Simulation summary

AlTi₂C MAX phase (space group #194)
functional: RPBE
remark: not checked against measurements
square of the intraband plasma energy along the a axis: 18.6 eV²
squared Drude plasma frequency (ħω_p)² along c: 4.07 eV²

Ni₂LuSi₂ (space group #139)
functional: r2SCAN + spin-orbit coupling
remark: not checked against measurements
square of the intraband plasma energy along the a axis: 21.4 eV²
squared Drude plasma frequency (ħω_p)² along c: 37.7 eV²